1. cubic SrF₂ (111) on top of monolayer MoTe₂: r2SCAN+rVV10 (remark: an idealized interface; this method failed its lab check) inverse interfacial capacitance density in the static limit 6.3 m²/F, EOT increase with ions allowed to relax 2.2 Å
2. cubic BaF₂ (111) on top of monolayer WSe₂: r2SCAN+rVV10 (remark: an idealized interface; this method failed its lab check) inverse interfacial capacitance density in the static limit 6.3 m²/F, EOT increase with ions allowed to relax 2.2 Å